Calculated properties

Crystal & System & Method & Remark & Initial-state ΔBE(Zn 1s) vs. the Zn mean in the defect-free film [eV] & Initial-state contribution to the Zn 1s binding energy shift, referenced to the same atom with no defect present [eV] \\
\hline
amorphous-phase InGaZnO4 & Zn atom (bonded to 5 O; 3.91 Å from the defect) at interstitial H (charge -1; as H on metal; nearest metals Zn at 1.6 Å, In at 1.9 Å, Zn at 2.6 Å, Ga at 3.0 Å and In at 3.3 Å) & r2SCAN & not checked against measurements; a learned potential made the glass; usually not the lowest form at this charge; without the cell's charged background, about 0.2 eV higher per unit of positive charge; with the core hole its sign may differ & -0.12 & -0.39 \\